HSE06 run on MgMnAu2 (P4/mmm), (110) slab, thickness t = 4.5 Å finished: maximum local spin moment = 4.523 μB
HSE06 run on Li3UO4 (I4/mmm), (100) slab, thickness t = 11.1 Å finished: maximum local spin moment = 1.083 μB
PBEsol run on Ce2CuO4 (I4/mmm) finished: maximum local spin moment = 0.617 μB
HSE06 run on Rb4NiO4 (C2/m) finished: maximum local spin moment = 1.128 μB
HSE06 run on SrCrMn2F8 (Cmmm), (100) surface, 10.5 Å film (remark: not the ground state) finished: maximum local spin moment = 4.479 μB
PBEsol run on V3PO7 (R3m), (11-20) slab, thickness t = 8.0 Å finished: maximum local spin moment = 1.685 μB
LDA run on Rb2MnCu2Te4, (110)-oriented film, roughly 8 angstroms thick, using the ordered phase's crystallographic axes, outermost tellurium atoms replaced by selenium finished: maximum local spin moment = 3.473 μB
HSE12 run on CuBiO3, (100)-oriented film, roughly 10 angstroms thick, using the ordered phase's crystallographic axes, outermost bismuth atoms replaced by phosphorus finished: maximum local spin moment = 0.742 μB
OFR2 run on K3CrO8 (I-42m) finished: maximum local spin moment = 1.130 μB
HSE06 run on Y2MnSe3S (R-3m) finished: maximum local spin moment = 4.475 μB
r²SCAN run on V4AlSe8 (F-43m), neutral B interstitial, 26-atom cell (remark: doubtful) finished: maximum local spin moment = 1.956 μB
LDA run on TiMnPtAl (F-43m), (110) slab, thickness t = 4.2 Å (remark: doubtful) finished: maximum local spin moment = 2.960 μB
r²SCAN run on RuCo2NiAl4 (C2) (remark: doubtful) finished: maximum local spin moment = 0.836 μB
LDA+U run on Cu4As4ClF19 (P1) (remark: not the ground state) finished: maximum local spin moment = 0.770 μB
LDA run on KAgRuCl6 (P312) finished: maximum local spin moment = 1.198 μB
mBJ run on Cs2NaTlF6 (Fm-3m), Si substituting for Tl, 1 in 4 finished: maximum local spin moment = 0.170 μB